Simulation summary

Zn₂CdSe₃(010) surface (space group Cc, monoclinic)
functional: r2SCAN+rVV10
ionization potential: 5.9 eV

AgI (silver iodide) (space group I4/mmm, tetragonal), (001) slab
functional: r2SCAN+rVV10
ionization potential: 4.8 eV

Sr2MgTeO6 (space group C2/m), (112) surface
functional: r²SCAN
ionization potential: 6.2 eV

Na₂S·5H₂O(112) surface (space group Cmcm, orthorhombic)
functional: r2SCAN+rVV10
ionization potential: 4.6 eV

Nd₄O₅Se(01-12) surface (space group P-3m1, trigonal)
functional: r²SCAN
remark: 4f levels left out
ionization potential: 4.4 eV

SnZrO₄(111) surface (space group P2/c, monoclinic)
functional: PBEsol
ionization potential: 7.0 eV

DyRbSe₂(10-14) surface (space group R-3m, rhombohedral)
functional: r2SCAN+rVV10
remark: 4f levels left out
ionization potential: 4.7 eV

YB₃O₆ (yttrium metaborate) (space group P-1, triclinic), (001) slab
functional: r2SCAN+rVV10
ionization potential: 8.1 eV

Bi₂BaO₄(100) surface (space group C2/m, monoclinic)
functional: r2SCAN+rVV10
ionization potential: 4.9 eV

forsterite (magnesium orthosilicate) (space group Pnma, orthorhombic), (010) slab
functional: r²SCAN
ionization potential: 5.8 eV

SeO2 (space group P42/mbc), (201) surface
functional: r2SCAN+rVV10
ionization potential: 7.8 eV

Ca₂CsCl₅(001) surface (space group P-1, triclinic)
functional: r2SCAN+rVV10
ionization potential: 6.2 eV